First-principles data

With harmonic transition-state theory on RPBE//rev-vdW-DF2, we obtain for the Ir(111) surface step CH₃CH₂I(a) → CH₃CHI(a) + H(a) (1.9 MeCp/nm² preadsorbed) (surface cell area 1.61 nm²) (remark: the barrier may be too high, as the path starts above the reactants' lowest state; any barrier to entering the layer is left out) a log10 of the reaction probability per collision from the gas (300 °C, if the layer doesn't block it) of -17.9.

With harmonic transition-state theory on optB88-vdW//rev-vdW-DF2, we obtain for the reaction (CH3)2NNH2* → N(CH3)2* + NH2* on Ru(0001) precovered with 0.6 cymene per nm² (1.59 nm² cell, cymene: p-cymene) (remark: the same calculation in rev-vdW-DF2 missed its lab check on clean surfaces' barriers; any barrier to entering the layer is left out; may be too fast, as any rise to the separated fragments isn't counted) a log10 of the reaction probability per collision from the gas (300 °C, if the layer doesn't block it) of 0.0.

With harmonic transition-state theory on r²SCAN+rVV10//rev-vdW-DF2, we obtain for the reaction Mo((CH3)3CN)2Cl2* → Mo((CH3)3CN)2Cl* + Cl* on Mo(110) precovered with 6.8 Cl per nm² (surface cell area 1.75 nm²) (remark: the same calculation in rev-vdW-DF2 missed its lab check on clean surfaces' barriers; an earlier saddle may be higher; may be too fast, as any rise to the separated fragments isn't counted) a log10 of the reaction probability per collision from the gas (300 °C, if the layer doesn't block it) of 0.0.